Simulation summary

crystal; space group; case; method; remark; result
reaction RuCp(CO)2* → RuCp(CO)* + CO* on Ru(10-15); -; -; harmonic transition-state theory on r2SCAN+rVV10//rev-vdW-DF2; the same calculation in rev-vdW-DF2 missed its lab check on barriers; "log₁₀ of the forward rate constant k_f (s⁻¹) at 200 °C 12.1; log₁₀ of the forward rate constant k_f (s⁻¹) at 300 °C 12.2; log₁₀ of the forward rate constant k_f (s⁻¹) at 400 °C 12.3; log10(k_rev/s⁻¹) at 300 °C, per site at unit coverages 6.6"
interstitial H near the Si₃N₄/Si(001) interface; -; 1.3 Å into the amorphous Si3N4 from interface 2, bonded to 1 N at charge +1, bonded to 1 Si at charge -1; TASK; "one site in one model; its depth differs with its charge; the same calculation in HSE06 missed its lab check"; +1/-1 CTL with respect to the VBM of Si 1.00 eV
monoclinic zirconia; -; antimony substituting for zirconium (Sb_Zr); G0W0 from r2SCAN + r2SCAN relaxation energies; "the host's gap may be too narrow; not converged with the cell's size; not checked against measurements"; (+/-) transition level above the valence band 3.19 eV
In-Ga-Zn oxide (amorphous, 2:2:1 metal atomic ratio); -; "In atom (bonded to 5 O; 2.80 Å from the defect) at interstitial H (charge -1; as a hydroxyl; nearest metals Zn at 2.5 Å, In at 2.7 Å, In at 2.8 Å, Ga at 2.9 Å and Zn at 2.9 Å)"; r2SCAN; "not checked against measurements; a learned potential made the glass; it may ionize in a larger cell; metals trap two of the electrons, and in HSE06 such forms are almost never as stable as charge +1; includes a lasting rearrangement of the glass; without the cell's charged background, about 0.2 eV higher per unit of positive charge; with the core hole its sign may differ"; "In 1s binding energy shift without final-state effects, relative to the In average in the defect-free film 0.55 eV; In 1s binding energy shift without final-state effects, relative to the same atom in the absence of the defect 0.27 eV"
bare Si(100), with buckled dimers (p(2×2)); -; "gain peak (mostly the antisymmetric C-H stretch of CH3 bonded to N; the lower in wavenumber of 2 such) in the infrared difference spectrum (after less before, reacting groups only, field normal to the surface, 20 cm-1 line width) of the step SiMe3(NMe2) → SiMe3* + NMe2*, 1.2 nm² cell"; r2SCAN+rVV10; the product may have lower forms; harmonic normal-mode frequency 2998 1/cm
near-interface regular Hf–O bond, a-HfO₂ on a-SiO₂; -; 2.1 Å into the amorphous HfO2 from interface 1, total charge 0, reaction: Hf-O + H2 → Hf-H + H-O; r2SCAN + transition-state theory with a kT/h prefactor; "one path at one site in one model; not checked against measurements"; "log10 k_f (k_f in s⁻¹, ZPE-corrected) at 125 °C -12.2; log10 k_f (k_f in s⁻¹, ZPE-corrected) at 400 °C -1.7; log10 k_r (s⁻¹, ZPE-corrected, T = 125 °C) 10.9; log10 k_r (s⁻¹, ZPE-corrected, T = 400 °C) 12.0"
amorphous InGaZnO4 of low density (4.75 g/cm³); -; O atom (bonded to 1 Ga and 3 Zn at 1.96 to 2.08 Å), defect-free, quenched sample 4; LAK on r2SCAN geometries; "such values missed their lab check; a learned potential made the glass"; nuclear quadrupole coupling constant C_Q of ¹⁷O 1.46 MHz
In-Ga-Zn oxide (amorphous, 4:1:1 metal atomic ratio); -; "O atom (bonded to 3 In; to 3 In and 1 Ga without the defect; 2.71 Å from the defect) at an O vacancy (charge 0; the missing O was bonded to 2 In and 2 Ga; nearest metals Ga at 1.5 Å, Ga at 1.7 Å, In at 2.3 Å, In at 2.4 Å and Ga at 3.4 Å)"; HSE06 on r2SCAN geometries; "such values missed their lab check; a learned potential made the glass; the structure isn't a minimum in HSE06"; nuclear quadrupole coupling constant C_Q of ¹⁷O 4.39 MHz
CH₂C(CH)N(a) → CHC(CH)N(a) + H(a) on the Si-terminated (111) face of CoSi₂; -; -; rev-vdW-DF2; -; "stretched C-H bond length in the TS geometry (bond breaking) 1.75 Å; transition-state imaginary-mode wavenumber with immobile slab atoms, sign dropped 673 1/cm; transition-state net Bader charge of the adsorbate -2.57 e; ΔZPE‡ (forward) -0.18 eV"
Pb₃Lu₅; #193; r2SCAN structure; LAK; -; Fermi velocity averaged over the Fermi surface 3.06 ×10⁵ m/s
wurtzite GaN with In on 8.33% of the cation sites; -; (0001) film at +2% biaxial strain, one quasi-random Ga44In4N48 cell, single domain; r2SCAN+rVV10; not checked against measurements; "second-order elastic constant C11 314 GPa; second-order elastic constant C12 105 GPa; second-order elastic constant C13 91 GPa; second-order elastic constant C33 342 GPa; second-order elastic constant C44 94 GPa"
Cl on O's site in amorphous Ga-Zn oxide (Ga:Zn = 1:2); -; at an O site originally bonded to Ga at 1.83 Å, Ga at 1.85 Å, Zn at 1.99 Å; HSE06 (relaxed in HSE06); "a learned potential made the glass; not checked against measurements; one site in one model; includes a lasting rearrangement of the glass"; "reaction energy for filling the oxygen vacancy with ½Cl₂ (charge state 0 → +1, Fermi level at the CBM, negative if favorable) -1.56 eV; reaction energy for filling the oxygen vacancy with ½Cl₂ (charge state +2 → +1, Fermi level at the CBM, negative if favorable) -3.17 eV"
gas-phase DEA reaction SiF₂Br₂ + e⁻ → SiF₂Br + Br⁻; -; -; r2SCAN-D4//ωB97X-D3(BJ); not checked against measurements; 0 K thermochemical threshold energy 0.68 eV
Si–Si bond-breaking reaction of NH₄⁺/F⁻ with Si(SiH₃)F₂-SiH₃, a cluster model for silicon, in water; -; 3 further explicit waters, etchant at 1 mol/L, its parts already together, associative path; DLPNO-CCSD(T)/CBS//B3LYP-D4 plus ωB97M-V/SMD solvation; this method missed its lab check; "G_rel of the reactant complex (RC) at 25 °C, with the infinitely separated reactants set to zero 30.4 kJ/mol; Gibbs energy change from the separated reactants to the first intermediate (adduct) at 25 °C -4.7 kJ/mol; Gibbs energy of the second transition state relative to the separated reactants (Si-O forms and Si-Si breaks, 25 °C) 58.8 kJ/mol; Gibbs free energy of the second intermediate (bond cleaved, new group on the central atom) relative to the separated reactants at 25 °C 55.5 kJ/mol; ΔG of the product complex vs. separated reactants (25 °C) -123.6 kJ/mol"
gas-phase reaction Al(Me-amd)(CH3)2 → Al(CH3NC(CH2)NCH3)(CH3) + CH4; -; Me-amd: N,N'-dimethylacetamidinate; optB88-vdW//PBE0-D3(BJ); the same calculation in ωB97M-V missed its lab check on main-group barriers; Eyring activation enthalpy at 298 K (single step) 234.6 kJ/mol
gas-phase reaction Al(CH3)3 + Si(OH)3(Si(OH)3) → Al(Si(OH)3)(CH3)2 + Si(OH)3(CH3); -; "second reactant: a molecular model of an oxygen vacancy, which is an Si-Si bond; surface modeled: silica"; r2SCAN-D4//ωB97X-D3(BJ); "not checked against measurements; another of the model's groups binds in the highest saddle, which may lie too low"; TS enthalpy at 298 K relative to separated reactants (singlet pathway, step 2 of 2) 50.3 kJ/mol